Computed values

compound; space group; system; functional; remark; frequency of the lowest Γ-point optical mode (negative values denote imaginary frequencies) [cm-1]
Sr2NiCuSb2; P-6m2; +2.4% biaxial strain in the (0001) plane, other dimensions held; HSE06; -; 57.47
Bi4Se3O4; Amm2; -2.4% biaxial strain in the (010) plane; HSE06; -; 27.77
AlSbSiSe; P3m1, #156; -; MACE-MPA-0+D3(BJ) (machine-learned potential); -; 53.10
Hg6MgS2Se5; R3m, #160; -; r²SCAN; -; 13.86
NbRhPtAg; I-4m2, #119; -; SevenNet-0 (machine-learned potential); -; 74.17
Ca2InGaN2; P4mm; -; HSE06; -; 102.4
CoAs2O6; P-31m, #162; -; HSE06; not the ground state; 172.1
YNi4Sn; Cmmm, #65; -; PET-OMat-S (machine-learned potential); -; 79.20
In2Ga3NAs4; R3m, #160; +3% biaxial strain in the (0001) plane, other dimensions held; PBEsol; -; 35.96
Nb4ZrS9Te; P3m1, #156; -; HSE06+D3(BJ); -; 23.83
SrRh2B2N; I4/mmm, #139; at 10 GPa; PBEsol; -; 137.9
In5Ga2P5As2; R3m, #160; at 2 GPa; PBEsol; -; 28.75